First-principles data

InGaNAs [P3m1] (+2.4% axial strain in the [11-20] direction) was studied in DFT-PBEsol, where its mean transverse strain ε_trans equals -0.716 %.
Within r2SCAN+D3(BJ), 1T-PtTe2 (+2% axial strain in the [0001] direction) is found to have a mean transverse strain ε_trans of -0.282 %.
ordered W0.75Mo0.25SSe [P3m1] (-1.2% axial strain in the [1-100] direction) was studied in PBE+D3(BJ), where its mean transverse strain ε_trans equals 0.208 %.
Within DFT-PBEsol, ordered Sr0.5Ca0.5RuO3 [I-42m] (-1.5% axial strain in the [110] direction) is found to have a mean transverse strain ε_trans of 0.369 %.
Al2CoCu [P4/mmm] (+0.8% axial strain in the [110] direction) was studied in DFT-PBEsol, where its mean transverse strain ε_trans equals -0.263 %.
Within DFT-PBEsol, Li2Co3TaO8 [R-3m] (-1% axial strain in the [0001] direction) is found to have a mean transverse strain ε_trans of 0.252 %.
Within DFT-PBEsol, ordered Cd0.25Zn0.75S0.75Se0.25 [R3m] (-1% axial strain in the [0001] direction) is found to have a mean transverse strain ε_trans of 0.267 %.
Within DFT-PBE, ordered Hf0.4Ti0.6N [R-3m] (-1% axial strain in the [0001] direction) is found to have a mean transverse strain ε_trans of 0.287 %.
Within DFT-PBE, WC-type TaN (+3.6% axial strain in the [0001] direction) is found to have a mean transverse strain ε_trans of -0.558 %.
Within DFT-r2SCAN, Ta4WN5 [P-6m2] (-2% axial strain in the [0001] direction) is found to have a mean transverse strain ε_trans of 0.459 %.
Within DFT-PBE, Hf3Zr2N5 [R-3m] (+1.5% uniaxial strain along [010]) is found to have a mean transverse strain ε_trans of -0.400 %.
Within DFT-PBEsol, ordered Si1.5Ge1.5N4 [R3] (+1.5% axial strain in the [0001] direction) is found to have a mean transverse strain ε_trans of -0.308 %.